| formula | case | method | remark | base-10 logarithm of the uptake rate on Ru(0001) relative to SiO2 at 150 °C | base-10 logarithm of the uptake rate on Ru(0001) relative to SiO2 at 250 °C |
|---|---|---|---|---|---|
| bare Ru(0001) versus amorphous SiO2 with 4.1 OH per nm² | initial uptake of tetrakis(dimethylamido)titanium after the inhibitor acetic acid (100 Pa; a layer with a one-molecule gap in each cell wherever it stays), precursor at 10 Pa | transition-state theory on r²SCAN+rVV10 (no better than guessing on published processes) | this method missed its lab check on sticking probabilities; first steps on ideal surfaces, not a film's selectivity; one patch of a glass that a learned potential made; the slab has a lower form; this approach missed its lab check on selectivity; uptake on Ru(0001) is rough; uptake on SiO2 is rough | -15.8 | -13.2 |